First-principles data

r²SCAN run on an extra Co atom in amorphous GeS2, charge 0, mean over cells' lowest sites (remark: a learned potential made the glass; the guest binds to a flaw of the glass in some cells) finished: q_Bader(Co) = 0.78 e, total magnetic moment = 2 Bohr magnetons
r2SCAN on r2SCAN+rVV10 geometries run on bare Co(0001), surface Co atom (bonded to 9 Co, and to C and O of the adsorbate; level with the adsorbate-free surface's top heavy atom; one of 3 alike) beside intact adsorbed tricarbonyl(1,3-cyclohexadiene)ruthenium, coverage 1.19 per nm² finished: net Bader charge of the cobalt atom in the ground state = 0.17 e, final-state Bader charge of Co, including the core-hole charge = 0.05 e, local spin moment ms(Co) in the ground state = 1.74 Bohr magnetons, on-site spin magnetic moment μs of Co (XPS final state, with core hole) = 0.45 Bohr magnetons, CLS_max − CLS_min for Co 2p3/2 over like atoms (initial state) = 0.09 eV
r²SCAN run on Ni2Al3 (P-3m1), Co migration by the vacancy mechanism, on Al's site, paired with a vacancy of Al finished: Bader atomic charge of cobalt in the transition-state configuration = -0.04 e, magnetic moment of Co at the transition state = 1.95 Bohr magnetons, transition-state relaxation volume = -5.1 Å3, shortest Co–Ni separation in the transition-state geometry = 2.40 Å, shortest Co–Al separation in the transition-state geometry = 2.68 Å
r²SCAN run on an extra Co atom in amorphous MgAl2O4, charge +2, mean over cells' lowest sites (remark: a learned potential made the glass) finished: q_Bader(Co) = 1.30 e, total magnetic moment = 3 Bohr magnetons
r²SCAN run on Ni₃Si (Pm3̄m, no. 221), Co incorporated on the Si sublattice finished: Co Bader charge = 0.30 e, magnetic moment on the Co atom = 2.14 Bohr magnetons, Ω_rel = 1.6 Å3, closest Co-Ni contact = 2.46 Å
r²SCAN run on one excess Co atom in organosilicate low-k dielectric (SiCOH) with 1/4 of bridges as CH₂, charge +1, mean over cells (remark: the glass is a bond-switching model) finished: Bader net charge qB of Co at the top of the migration barrier = 0.81 e, total spin magnetic moment at the top of the migration barrier = 2 Bohr magnetons, closest-atom distance from Co in the transition-state configuration for migration = 2.05 Å, glass strain energy at the top of the migration barrier = 0.53 eV
r2SCAN on r2SCAN+rVV10 geometries run on dehydrated a-SiO₂ surface carrying free OH groups (1.4 per nm²) alongside strained, exposed Si atoms, Co atom (bonded to 7 C, and to Si of the surface) of intact adsorbed CoCp(CO)2, coverage 0.69 per nm² (remark: one small patch, and a learned potential made the glass; the surface is metastable, as it has a lower form; at best metastable, as a reacted form is lower) finished: net Bader charge of the cobalt atom in the ground state = 0.47 e, final-state Bader charge of Co, including the core-hole charge = 0.39 e, Bader electrons gained by the adsorbate upon core-hole creation (overestimates the charge transfer) = 0.23
r²SCAN run on cobalt interstitial in amorphous ZrSiO₄, charge +2, mean over cells (remark: a learned potential made the glass) finished: Bader net charge qB of Co at the top of the migration barrier = 1.34 e, total spin magnetic moment at the top of the migration barrier = 3 Bohr magnetons, closest-atom distance from Co in the transition-state configuration for migration = 1.93 Å, glass strain energy at the top of the migration barrier = 2.67 eV
r²SCAN run on cobalt interstitial in amorphous TeO₂, charge -1, mean over cells' lowest sites (remark: a learned potential made the glass; charge or spin leaves the guest in some cells) finished: q_Bader(Co) = 1.30 e, total magnetic moment = 2 Bohr magnetons
r²SCAN run on cobalt interstitial in amorphous SrTiO₃, charge 0, mean over cells (remark: a learned potential made the glass) finished: Bader charge on the cobalt (Co) atom before migration = 0.54 e, N↑ − N↓ in the initial state of migration = 1 Bohr magnetons, distance from Co to its nearest atom at the start of migration = 1.90 Å, initial-state strain energy of the glass matrix for migration = 1.56 eV
r2SCAN on r2SCAN+rVV10 geometries run on clean (1̄11)-oriented monoclinic HfO₂ surface, Co atom (in C11H10Co2O5; bonded to 5 C and Co) of the adsorbed product of the step CCTBA → CO* + C11H10Co2O5* (CCTBA dissociates at its Co-C bond), coverage 0.76 per nm² (remark: the product may have lower forms) finished: net Bader charge of the cobalt atom in the ground state = 0.53 e, final-state Bader charge of Co, including the core-hole charge = 0.37 e, Bader electrons gained by the adsorbate upon core-hole creation (overestimates the charge transfer) = 0.18